{"formula": "Si(100)-2×1 with both atoms of every dimer capped by a single H", "case": "reaction Si-H* + Sb(NMe2)3 → Si-Sb(NMe2)2* + HNMe2 (ligand exchange on a hydrogen-ended surface), surface supercell of 1.18 nm²", "xc": "rev-vdW-DF2//r²SCAN+rVV10", "remark": "not checked against measurements", "adsorption energy before reaction (negative if bound) [eV]": -0.57, "reaction energy after desorption of the gaseous product, relative to the separated reactants [eV]": -0.69, "reaction energy ΔE, separated reactants → adsorbed products (before desorption) [eV]": -0.58}
{"formula": "α-cristobalite SiO2(101) with 4.9 single silanols per nm²", "case": "reaction O-Zr(C5H5)(OH)2* + H2O → O-Zr(OH)3* + CpH (co-reactant's ligand exchange; following O-H* + ZrCp(NMe2)3 → O-Zr(C5H5)(NMe2)2* + HNMe2 and then O-Zr(C5H5)(NMe2)2* + H2O → O-Zr(C5H5)(NMe2)(OH)* + HNMe2 and then O-Zr(C5H5)(NMe2)(OH)* + H2O → O-Zr(C5H5)(OH)2* + HNMe2; the grafted Zr is bonded to one O of the surface), 1.63 nm² cell", "xc": "r²SCAN+rVV10", "remark": "not checked against measurements", "reactant adsorption energy (negative if bound) [eV]": -0.83, "ΔE from infinitely separated reactants to infinitely separated products [eV]": 0.34, "E(separated products) − E(separated reactants) at the best site found [eV]": 0.28, "ΔE (separated reactants → adsorbed products, before desorption) [eV]": -0.25, "energy of desorption of the volatile reaction product [eV]": 0.59}
{"formula": "2×2 adatom structure of clean Ge(111)", "case": "reaction Al(CH3)3(g) → Al(CH3)2* + CH3* (dissociative adsorption; Al(CH3)2 goes to the Ge rest atom and CH3 to the Ge adatom) at an adatom and the nearest rest atom (bare Ge and bare Ge), surface supercell of 1.66 nm²", "xc": "rev-vdW-DF2//r²SCAN+rVV10", "remark": "not checked against measurements", "adsorption energy before reaction (negative if bound) [eV]": -0.80, "reaction energy with the separated reactants as the zero of energy, to the product [eV]": -0.90}
{"formula": "AlN(10-10) terminated by Al–NH2 and N–H groups (one per surface Al and N, respectively)", "case": "reaction N-H* + AlH3(NEtMe2) → N-AlH2(NEtMe2)* + H2 (first ligand exchange), simulation cell of area 0.93 nm²", "xc": "HSE06-D3(BJ)//r²SCAN+rVV10", "remark": "not checked against measurements", "reactant adsorption energy (negative if bound) [eV]": -1.14, "ΔE from infinitely separated reactants to infinitely separated products [eV]": -1.03, "ΔE (separated reactants → adsorbed products, before desorption) [eV]": -1.11, "energy of desorption of the volatile reaction product [eV]": 0.08}
{"formula": "hydroxylated Al2O3(0001) of the α phase, with 15.3 bridging OH groups per nm²", "case": "reaction O-ZnEt* + H2O → O-Zn(OH)* + C2H6 (co-reactant's ligand exchange; following O-H* + ZnEt2 → O-ZnEt* + C2H6; the grafted Zn is bonded to one O and two OH of the surface), simulation cell of area 1.37 nm²", "xc": "r²SCAN+rVV10", "remark": "not checked against measurements; the reference surface relaxed to a lower form", "reactant adsorption energy (negative if bound) [eV]": -0.67, "ΔE from infinitely separated reactants to infinitely separated products [eV]": -0.57, "ΔE (separated reactants → adsorbed products, before desorption) [eV]": -0.86, "energy of desorption of the volatile reaction product [eV]": 0.29}
{"formula": "clean GaAs (110)", "case": "reaction In(CH3)3(g) → In(CH3)2* + CH3* (dissociative adsorption; In(CH3)2 goes to the As atom and CH3 to the Ga atom) at two bonded surface atoms (bare Ga and bare As), surface supercell of 1.35 nm²", "xc": "rev-vdW-DF2//r²SCAN+rVV10", "remark": "not checked against measurements", "adsorption energy before reaction (negative if bound) [eV]": -0.87, "reaction energy with the separated reactants as the zero of energy, to the product [eV]": -1.49}
{"formula": "bare Cu(100) facet", "case": "reaction H2O → OH* + H* (dissociative adsorption), surface supercell of 1.01 nm²", "xc": "RPBE//r²SCAN+rVV10", "remark": "not checked against measurements", "adsorption energy before reaction (negative if bound) [eV]": 0.00, "reaction energy with the separated reactants as the zero of energy, to the product [eV]": 0.23, "E(product, best site found) − E(separated reactants) [eV]": 0.23}
{"formula": "clean anatase TiO2 (101) surface", "case": "reaction AlMe3 → AlMe2* + Me* (dissociative adsorption), simulation cell of area 1.16 nm²", "xc": "HSE06-D3(BJ)//r²SCAN+rVV10", "remark": "not checked against measurements", "reactant adsorption energy (negative if bound) [eV]": -1.78, "E_rxn of the product vs. separated reactants [eV]": -1.94, "E_product − E_separated reactants at the lowest-energy site found [eV]": -2.07}
{"formula": "LiF(100) surface", "case": "ligand transfer F* + Hacac → acac* + HF, which hands acac to a top Li atom (originally bonded to 5 F), cell area 1.18 nm²", "xc": "r²SCAN+rVV10", "remark": "not checked against measurements", "adsorption energy before reaction (negative if bound) [eV]": -0.67}
{"formula": "hydroxyl-terminated hexagonal La2O3(0001) with a surface OH density of 10.0 nm⁻²", "case": "reaction O-AlEt2* + H2O → O-AlEt(OH)* + C2H6 (co-reactant's ligand exchange; following O-H* + AlEt3 → O-AlEt2* + C2H6; the grafted Al is bonded to one O and one OH of the surface), surface supercell of 1.20 nm²", "xc": "HSE06-D3(BJ)//r²SCAN+rVV10", "remark": "not checked against measurements", "adsorption energy before reaction (negative if bound) [eV]": -0.73, "reaction energy after desorption of the gaseous product, relative to the separated reactants [eV]": -1.20, "energy of the separated products relative to the separated reactants, at the best site found [eV]": -1.84, "reaction energy ΔE, separated reactants → adsorbed products (before desorption) [eV]": -1.62, "desorption energy of the volatile product [eV]": 0.42}
{"formula": "α-AlF3(01-12) at its fivefold site", "case": "ligand transfer F* + SiCl(CH3)3 → Cl* + SiF(CH3)3, which hands Cl to a top Al atom (originally bonded to 5 F), 1.92 nm² cell", "xc": "ωB97M-V//r²SCAN+rVV10", "remark": "not checked against measurements", "adsorption energy before reaction (negative if bound) [eV]": -1.13, "reaction energy before product desorption, relative to the separated reactants [eV]": -1.21}
{"formula": "hydroxylated monoclinic HfO2(-111), with 2.3 terminal OH, 2.3 bridging OH and 2.3 H2O per nm²", "case": "reaction O-H* + Ta(NMe2)5 → O-Ta(NMe2)4* + HNMe2 (first ligand exchange), 1.31 nm² cell", "xc": "HSE06-D3(BJ)//r²SCAN+rVV10", "remark": "not checked against measurements", "adsorption energy before reaction (negative if bound) [eV]": -1.14, "reaction energy after desorption of the gaseous product, relative to the separated reactants [eV]": -0.84, "energy of the separated products relative to the separated reactants, at the best site found [eV]": -1.68, "reaction energy ΔE, separated reactants → adsorbed products (before desorption) [eV]": -1.43, "desorption energy of the volatile product [eV]": 0.58}